MACE-MPA-0 (machine-learned potential) gives CdAl7 (Fm-3m) an aggregate compressional wave velocity VP of 5.551 km/s, a transverse sound velocity vt of the polycrystalline aggregate of 2.558 km/s and a θD^el of 331.2 K.